Computed values

Task: estimate the HSE06 result for the (100) facet of As2 Ni1 Rb2 [Cmcm, no. 63] (13.5 Å slab).
Answer: calculated smallest valence-to-conduction band gap at the same k-point 0.685 eV

Task: estimate the vdW-DF3-opt2 result for a (110)-oriented film of Au1 Mg1 Pd1 Y1 (approx. thickness 12 Å, Zn instead of the outermost Au).
Answer: vacuum work function 3.6 eV

Task: estimate the r2SCAN+SOC result for a neutral Sn vacancy in Ca2SnGeSe4 [P2/m] (32-atom cell, from the pure elements) (remark: doubtful: it includes the strain energy of another functional's geometry).
Answer: ΔEf 1.1 eV

Q: What does PBEsol give for Hf2 In1 N1 [P6_3/mmc, no. 194]?
A: The electronic DOS in a window of about ±0.4 eV centered on the Fermi energy is 0.343 states/eV per atom.

Q: What does r2SCAN give for a Cd-on-Li substitution in lithium cuprate [C2/m, no. 12] (1 of 12 replaced)?
A: The substitutional energy is 3.2 eV.

Q: What does LDA give for the (101) facet of Al5 Mn1 Pd4 [P4/mmm, no. 123] (11.8 Å slab)?
A: The vacuum work function is 4.4 eV.

Q: What does optB88-vdW give for the neutral Al vacancy (site 2 of 3) in Al3 Mo1 Ru4 [P4/mmm, no. 123] (32-atom host supercell, chemical potentials taken from the elemental phases) (remark: doubtful: it includes the strain energy of another functional's geometry)?
A: The ΔEf is 3.9 eV.

Q: What does PET-MAD-S 1.6 (machine-learned potential) give for the neutral Ca vacancy in Al2 Ca1 Zn2 [I4/mmm, no. 139] (25-atom host supercell, chemical potentials taken from the elemental phases)?
A: The ΔEf is 3.3 eV.

Q: What does PBEsol give for the neutral As vacancy (8-fold site) in neptunium diarsenide [P4/nmm, no. 129] (24-atom supercell)?
A: The electronic DOS in a window of about ±0.4 eV centered on the Fermi energy is 2.044 states/eV per atom, the DOS spin polarization near EF is 80.90 %, the M_tot per cell is 23.62 μ_B and the maximum spin magnetic moment on a single atom is 2.863 μ_B.

Q: What does MS-PBEl give for a (101)-oriented film of Cu4 Ni2 Y1 (≈8-Å-thick layer, indices in the ordered crystal's lattice basis)?
A: The vacuum work function is 4.5 eV.

Q: What does HISS give for the (110) facet of Ag7 In3 [C2/m, no. 12] (8.1 Å slab) (remark: doubtful)?
A: The electronic DOS in a window of about ±0.2 eV centered on the Fermi energy is 0.239 states/eV per atom.

Task: estimate the HSE06 result for an Ag-on-Cu substitution in Cu1 Pt2 S4 [P2/m, no. 10] (x_Ag = 16.7%).
Answer: cell length a 6.230 Å, length of lattice vector b 6.980 Å, unit-cell parameter c 6.529 Å, average nearest-neighbor distance at the 4-coordinate dopant site 2.495 Å and change in cell volume per atom 1.377 %

Task: estimate the PBEsol result for Ge1 In2 Te6 [C2/c, no. 15].
Answer: lowest zone-centre optic mode frequency (negative when imaginary) 11.37 cm-1

Q: What does r2SCAN+SOC give for In substituting for Ga in Sc2ZnGa [P4/mmm] (1 in 8)?
A: The electronic DOS in a window of about ±0.4 eV centered on the Fermi energy is 0.588 states/eV per atom.

Q: What does HSE06 give for the (010) facet of ordered BeHg0.5Zn0.5Se2 [Cm, no. 8] (3.9 Å slab)?
A: The E_vac − E_VBM is 6.7 eV.

Q: What does r2SCAN give for an Ir-on-Pt substitution in L12 MnPt3 [Pm-3m, no. 221] (x_Ir = 8.33%) (remark: doubtful: differences from other cells or methods may come from unequal k-meshes, smearings or other settings)?
A: The M_tot per cell is 17.16 μ_B.

Task: estimate the MACE-MPA-0 (machine-learned potential) result for ordered ZnGeTe0.75Se0.25 [P3m1, no. 156].
Answer: bulk modulus B0 35 GPa

Task: estimate the LDA result for the (001) facet of Ag4 Se5 Sn1 [I4/m, no. 87] (5.5 Å slab) (remark: doubtful).
Answer: vacuum work function 5.6 eV

Q: What does HSE06 give for the (100) facet of Hf1 Mg1 Sc1 [P4/nmm, no. 129] (9.5 Å slab) (remark: doubtful: it includes the strain energy of another functional's geometry)?
A: The γ_surf is 1.4 J m⁻².

Q: What does HSE06+D3(BJ) give for a sheet of La2PbI2 [P-3m1] (2 layers)?
A: The electron affinity χ is 4.1 eV.

Q: What does PET-OMAD-S (machine-learned potential) give for a neutral Au self-interstitial in Au1 Ca2 Ge4 Pt3 [P-4m2, no. 115] (30-atom host supercell, chemical potentials taken from the elemental phases)?
A: The ΔEf is 1.6 eV.

Q: What does LDA give for the (100) facet of Cu1 P2 Zr1 [P4/nmm, no. 129] (8.9 Å slab) (remark: doubtful)?
A: The electronic DOS in a window of about ±0.2 eV centered on the Fermi energy is 0.385 states/eV per atom.

Q: What does HSE12s give for the (0001) facet of Pt1 Ru6 [R-3m, no. 166] (15.4 Å slab)?
A: The calculated band gap Eg is 0.0 eV.

Task: estimate the PBEsol result for the (001) facet of Nb2 W1 [I4/mmm, no. 139] (9.7 Å slab).
Answer: calculated band gap Eg 0.0 eV